First-principles data

Within r2SCAN+rVV10, InAlTe2 in P-6m2 (remark: doubtful: it includes the strain energy of another functional's geometry) is found to have a ΔHf of -0.42 eV atom⁻¹. Within PBE+D3, a two-dimensional crystal of triclinic As1 P2 Sb1 in P1 (1 layer) (remark: doubtful: it includes the strain energy of another functional's geometry) is found to have a ΔHf of 0.24 eV atom⁻¹. Within PET-OMat-S (machine-learned potential), orthorhombic RuB2 is found to have a ΔHf of -0.27 eV atom⁻¹. Within r²SCAN, monoclinic C5 Hf6 in C2/m (remark: doubtful: it includes the strain energy of another functional's geometry) is found to have a ΔHf of -1.09 eV atom⁻¹. Within PBEsol, SnSi5C6 in Pm (remark: doubtful: it includes the strain energy of another functional's geometry) is found to have a ΔHf of -0.03 eV atom⁻¹. monoclinic Au2 Ge1 Na2 Pb1 in Cm was studied in LDA (remark: doubtful: it includes the strain energy of another functional's geometry), where its ΔHf equals -0.21 eV atom⁻¹. monoclinic Cd3 S1 Se2 Te1 Zn1 in Pm was studied in r²SCAN, where its ΔHf equals -0.72 eV atom⁻¹. Within LDA, PdCoO2 delafossite is found to have a ΔHf of -1.16 eV atom⁻¹. monoclinic Ni1 Pd2 Pt1 Si4 in Pm was studied in PBE (remark: doubtful: it includes the strain energy of another functional's geometry), where its ΔHf equals -0.53 eV atom⁻¹. Measurements on CaH2 (Pnma) find a formation enthalpy of -188.7 kJ/mol (orthorhombic, 298 K). Within PET-OMat-S+D3(BJ) (machine-learned potential), orthorhombic CaH2 is found to have a ΔHf of -0.66 eV atom⁻¹. Within r²SCAN, monoclinic Ba2 Ge1 Se2 Te2 in P21/m is found to have a ΔHf of -1.45 eV atom⁻¹. monoclinic Al1 In2 N1 P2 in Pm was studied in PBEsol, where its ΔHf equals -0.23 eV atom⁻¹. In the lab, Sb2Se3 (orthorhombic, Pnma) shows a formation enthalpy of -127.6 kJ/mol (298 K). Within SevenNet-l3i5+D3(BJ) (machine-learned potential), rhombohedral Sb2Se3 in R-3m is found to have a ΔHf of -0.29 eV atom⁻¹. Within PBEsol, orthorhombic Nb5 Sn6 V1 Y1 in Cmm2 (remark: doubtful: it includes the strain energy of another functional's geometry) is found to have a ΔHf of -0.36 eV atom⁻¹. Within MACE-MPA-0+D3(BJ) (machine-learned potential), orthorhombic Hf1 O9 Sn1 Sr3 Ti1 in Amm2 is found to have a ΔHf of -3.15 eV atom⁻¹. A two-dimensional crystal of tungstenite (WS2) in P63/mmc (1 layer) was studied in rev-vdW-DF2, where its ΔHf equals -0.90 eV atom⁻¹. monoclinic Lu1 O4 Ta1 in P2/c was studied in PBEsol (remark: doubtful: it includes the strain energy of another functional's geometry), where its ΔHf equals -3.26 eV atom⁻¹. Within r²SCAN, a sheet of Bi5SbTe2Se7 is found to have a ΔHf of -0.32 eV atom⁻¹. tetragonal Ba1 O4 Te1 in I41/a was studied in PBEsol, where its ΔHf equals -1.82 eV atom⁻¹. Within r²SCAN, cubic Al1 N4 Sc3 in Pm-3m is found to have a ΔHf of -1.90 eV atom⁻¹. L12-ordered CoPd3 was studied in SevenNet-0 (machine-learned potential), where its ΔHf equals 0.04 eV atom⁻¹. trigonal Ga2 Ni1 S4 in P-3m1 was studied in PET-OMat-S (machine-learned potential) (remark: doubtful: it includes the strain energy of another functional's geometry), where its ΔHf equals -0.54 eV atom⁻¹. Within PET-MAD-S 1.6 (machine-learned potential), Cd3Mg3Zn2S5Se3 in Cm is found to have a ΔHf of -1.12 eV atom⁻¹. In the lab, Zr2Si (I4/mcm) shows a formation enthalpy of -210 kJ/mol (298 K). Zr2Si in I4/mcm was studied in LDA (remark: doubtful: it includes the strain energy of another functional's geometry), where its ΔHf equals -0.84 eV atom⁻¹.